{"formula": "β-Si3N4(0001) surface with 6.0 NH2/nm² and 6.0 NH/nm²", "case": "reaction N-Ti(NH2)2(NMe2)* + NH3 → N-Ti(NH2)3* + HNMe2 (co-reactant's ligand exchange; following N-H* + Ti(NMe2)4 → N-Ti(NMe2)3* + HNMe2 and then N-Ti(NMe2)3* + NH3 → N-Ti(NH2)(NMe2)2* + HNMe2 and then N-Ti(NH2)(NMe2)2* + NH3 → N-Ti(NH2)2(NMe2)* + HNMe2; the grafted Ti is bonded to one NH of the surface), A_cell = 1.50 nm²", "xc": "transition-state theory on r2SCAN+rVV10", "remark": "this method missed its lab check on barriers", "base-10 log of the elementary-step rate constant, in s⁻¹, from the adsorbed initial state at 300 °C": 5.6, "base-10 log of the elementary-step rate constant, in s⁻¹, from the adsorbed initial state at 400 °C": 6.7}
{"formula": "α-cristobalite SiO2(101) slab with 4.9 single Si–OH groups per square nanometer of surface", "case": "reaction O-WF5* + MeNH2 → O-WF4(NHMe)* + HF (co-reactant's ligand exchange; following O-H* + WF6 → O-WF5* + HF; the grafted W is bonded to one O of the surface), A_cell = 1.63 nm²", "xc": "transition-state theory on HSE06-D3(BJ)//r2SCAN+rVV10", "remark": "r2SCAN+rVV10 missed its lab check on barriers; a higher saddle may lie on the way", "base-10 log of the elementary-step rate constant, in s⁻¹, from the adsorbed initial state at 300 °C": 6.8, "base-10 log of the elementary-step rate constant, in s⁻¹, from the adsorbed initial state at 400 °C": 7.9}
{"formula": "H/Ge(111) at a coverage of one H on every top-layer Ge atom", "case": "etch step (*Ge)GeH2Cl + HF(g) + H2O(g) → *GeH + GeH2ClF(g) + H2O(g) (HF breaking the last Ge-Ge back bond, with H2O as the proton's relay), A_cell = 1.25 nm²", "xc": "transition-state theory on r2SCAN+rVV10", "remark": "this method missed its lab check on barriers; a barrierless path may exist", "log base 10 of the per-second reaction rate constant of the adsorbed species at 25 °C": -15.1, "log base 10 of the per-second reaction rate constant of the adsorbed species at 250 °C": -4.1, "log base 10 of the per-second reaction rate constant of the adsorbed species at 600 °C": 1.6}